## ordered Sc₀.₇₅Al₀.₂₅N in C2/m, no. 12
DFT-PBEsol results
density: 4.313 g/cm³
mean distance to the nearest neighbour: 2.157 Å
lattice constant a: 10.24 Å
lattice constant b: 3.093 Å
lattice constant c: 5.374 Å
β of the conventional cell: 99.55 °

## IrPd₅GeSi₂ in Amm2, no. 38
DFT-PBE results
density: 10.55 g/cm³
mean distance to the nearest neighbour: 2.459 Å
lattice constant a: 3.713 Å
lattice constant b: 11.10 Å
lattice constant c: 6.516 Å
mean distance from the Ir site to its 12 nearest neighbours: 2.810 Å

## YLuO3 in P3m1
DFT-PBEsol results
density: 8.147 g/cm³
mean distance to the nearest neighbour: 2.223 Å
lattice constant a: 3.583 Å
lattice constant c: 5.717 Å
mean distance from the Y site to its 7 nearest neighbours: 2.338 Å

## rock-salt BiLa
DFT-PBEsol results
density: 8.188 g/cm³
mean distance to the nearest neighbour: 3.280 Å
lattice constant a: 6.559 Å
mean distance from the Bi site to its 6 nearest neighbours: 3.280 Å
observed: a = 6.565 Å (NaCl type)

## Sn₄SiGeP₈ in Pm, no. 6
DFT-r2SCAN results
density: 3.787 g/cm³
mean distance to the nearest neighbour: 2.375 Å
lattice constant a: 10.22 Å
lattice constant b: 3.903 Å
lattice constant c: 10.33 Å
β of the conventional cell: 118.8 °

## Pb₂ZrBa₃O₉ in P-3m1, no. 164
DFT-PBEsol results
density: 7.651 g/cm³
mean distance to the nearest neighbour: 2.282 Å
lattice constant a: 6.010 Å
lattice constant c: 7.365 Å
mean distance from the Pb site to its 6 nearest neighbours: 2.151 Å

## Ti₃SSe₅ in P3m1, no. 156
rev-vdW-DF2 results
density: 5.016 g/cm³
mean distance to the nearest neighbour: 2.524 Å
lattice constant a: 3.494 Å
lattice constant c: 17.86 Å
mean distance from the Ti site to its 6 nearest neighbours: 2.533 Å

## ZrHf₆C₄N₃ in R3m, no. 160
DFT-r2SCAN results
density: 12.18 g/cm³
mean distance to the nearest neighbour: 2.276 Å
lattice constant a: 3.258 Å
lattice constant c: 55.74 Å
mean distance from the Zr site to its 6 nearest neighbours: 2.318 Å

## MnTiSr₂O₆ in P4/mmm, no. 123, P4/mmm atomic arrangement with 67% mixed pairs
DFT (LDA) results
density: 5.661 g/cm³
mean distance to the nearest neighbour: 2.039 Å

## ordered Si₂.₅Ge₀.₅P₄ in Pm, no. 6
DFT-PBE results
density: 2.641 g/cm³
mean distance to the nearest neighbour: 2.254 Å
lattice constant a: 9.608 Å
lattice constant b: 3.606 Å
lattice constant c: 9.631 Å
β of the conventional cell: 119.7 °

## Ta₃HfO₈ in C2/m, no. 12
DFT-PBEsol results
density: 9.889 g/cm³
mean distance to the nearest neighbour: 2.026 Å
lattice constant a: 9.805 Å
lattice constant b: 5.965 Å
lattice constant c: 4.877 Å
β of the conventional cell: 90.61 °

## MgSiN2 in P-6m2
r2SCAN+D3(BJ) results
density: 2.617 g/cm³
mean distance to the nearest neighbour: 1.848 Å
lattice constant a: 3.201 Å
lattice constant c: 5.749 Å
mean distance from the Mg site to its 3 nearest neighbours: 1.848 Å
observed: MgSiN2 (Pna21): density 3.12 g/cm³ (X-ray density, X-ray powder diffraction)

## Ga₂NP in P-6m2, no. 187
PBE+D3(BJ) results
density: 4.465 g/cm³
mean distance to the nearest neighbour: 2.111 Å
lattice constant a: 3.657 Å
lattice constant c: 5.924 Å
mean distance from the Ga site to its 3 nearest neighbours: 2.111 Å

## CoPtNi in P3m1, no. 156
DFT-PBEsol results
remark: not the ground state; doubtful
density: 14.09 g/cm³
mean distance to the nearest neighbour: 2.476 Å
lattice constant a: 2.623 Å
lattice constant c: 6.187 Å
mean distance from the Pt site to its 12 nearest neighbours: 2.631 Å

## Sn2SSe in R-3m
DFT-PBE results
density: 5.481 g/cm³
mean distance to the nearest neighbour: 2.958 Å
lattice constant a: 4.212 Å
lattice constant c: 20.61 Å
mean distance from the Sn site to its 6 nearest neighbours: 2.978 Å

## Mn₂Mg₂SSeTe₂ in P4mm, no. 99
rev-vdW-DF2 results
remark: not the ground state
density: 4.959 g/cm³
mean distance to the nearest neighbour: 2.626 Å
lattice constant a: 3.959 Å
lattice constant c: 11.21 Å
mean distance from the Mn site to its first shell of neighbours: 2.741 Å

## RuIr2Si6 in I4/mmm
DFT-PBEsol results
density: 7.956 g/cm³
mean distance to the nearest neighbour: 2.449 Å
lattice constant a: 3.946 Å
lattice constant c: 17.53 Å
mean distance from the Ir site to its 8 nearest neighbours: 2.459 Å

## MnB₄ in Immm, no. 71, ferromagnetic (001) planes stacked antiferromagnetically
DFT (LDA) results
density: 4.646 g/cm³
mean distance to the nearest neighbour: 1.758 Å
observed: MnB4 (C2/m): density 4.45 g/cm³ (X-ray density)

## SnHf₃O₈ in Cmmm, no. 65
DFT-r2SCAN results
density: 10.11 g/cm³
mean distance to the nearest neighbour: 2.179 Å
lattice constant a: 7.176 Å
lattice constant b: 10.09 Å
lattice constant c: 3.548 Å
mean distance from the Sn site to its 8 nearest neighbours: 2.187 Å

## ScSbTe₃ in Cc, no. 9
DFT-PBE results
density: 5.176 g/cm³
mean distance to the nearest neighbour: 2.913 Å
lattice constant a: 14.47 Å
lattice constant b: 7.106 Å
lattice constant c: 7.714 Å
β of the conventional cell: 117.2 °

## Mg2Pb in Fm-3m, +3% uniaxial strain along [001]
DFT-PBEsol results
density: 5.262 g/cm³
mean distance to the nearest neighbour: 2.972 Å
shortest distance from Mg to its first shell of neighbours: 2.972 Å
longest distance from Mg to its first shell of neighbours: 2.972 Å
mean transverse strain: -0.787 %
observed: unstrained Mg2Pb (antifluorite, Fm-3m): density 5.1 g/cm³

## GaBNP in P-6m2
PBE+D3(BJ) results
density: 3.512 g/cm³
mean distance to the nearest neighbour: 1.848 Å
lattice constant a: 3.202 Å
lattice constant c: 6.685 Å
mean distance from the Ga site to its 3 nearest neighbours: 1.848 Å

## PbZnS2 in P3m1
DFT-PBE results
density: 5.184 g/cm³
mean distance to the nearest neighbour: 2.488 Å
lattice constant a: 3.953 Å
lattice constant c: 7.971 Å
mean distance from the Pb site to its 4 nearest neighbours: 2.889 Å

## Nb₃Mo₂C₂N₃ in Amm2, no. 38
DFT-PBE results
density: 8.283 g/cm³
mean distance to the nearest neighbour: 2.210 Å
lattice constant a: 2.852 Å
lattice constant b: 2.946 Å
lattice constant c: 25.61 Å
mean distance from the Mo site to its 6 nearest neighbours: 2.200 Å

## CaSi₂ in P4₁32, no. 213
DFT-r2SCAN results
density: 2.486 g/cm³
mean distance to the nearest neighbour: 2.606 Å
lattice constant a: 6.359 Å
mean distance from the Ca site to its 8 nearest neighbours: 3.180 Å
observed: CaSi2 (R-3m): density 2.5 g/cm³ (298 K)

## Zr₂GeSiO₈ in Cmm2, no. 35
DFT-PBE results
density: 5.213 g/cm³
mean distance to the nearest neighbour: 1.890 Å
lattice constant a: 6.507 Å
lattice constant b: 6.558 Å
lattice constant c: 6.138 Å
mean distance from the Zr site to its 6 nearest neighbours: 2.099 Å

## NiCo₂PtSi₈ in C2/m, no. 12
DFT-r2SCAN results
density: 6.185 g/cm³
mean distance to the nearest neighbour: 2.301 Å
lattice constant a: 12.76 Å
lattice constant b: 3.809 Å
lattice constant c: 6.673 Å
β of the conventional cell: 99.17 °

## Al₃Ga₃In₂N₈ in Pm, no. 6, Pm atomic arrangement with 53% mixed pairs
DFT-r2SCAN results
density: 5.452 g/cm³
mean distance to the nearest neighbour: 1.930 Å
lattice constant a: 5.607 Å
lattice constant b: 3.237 Å
lattice constant c: 10.60 Å
β of the conventional cell: 90.04 °

## SnBa₂Si₂O₈ in P4bm, no. 100
DFT (LDA) results
density: 5.066 g/cm³
mean distance to the nearest neighbour: 1.821 Å
lattice constant a: 8.509 Å
lattice constant c: 5.229 Å
mean distance from the Sn site to its first shell of neighbours: 1.918 Å

## Hf₂ScKO₆ in Pmm2, no. 25
DFT-PBEsol results
density: 6.569 g/cm³
mean distance to the nearest neighbour: 2.091 Å
lattice constant a: 4.015 Å
lattice constant b: 8.178 Å
lattice constant c: 4.134 Å
mean distance from the Sc site to its 12 nearest neighbours: 2.728 Å

## LiAlCr4S8 in F-43m
DFT-PBE results
density: 3.272 g/cm³
mean distance to the nearest neighbour: 2.340 Å
lattice constant a: 10.04 Å
mean distance from the Li site to its 4 nearest neighbours: 2.377 Å

## Zr₂ScKO₆ in Amm2, no. 38
DFT-r2SCAN results
density: 4.269 g/cm³
mean distance to the nearest neighbour: 2.090 Å
lattice constant a: 8.216 Å
lattice constant b: 5.712 Å
lattice constant c: 6.010 Å
mean distance from the Zr site to its 6 nearest neighbours: 2.098 Å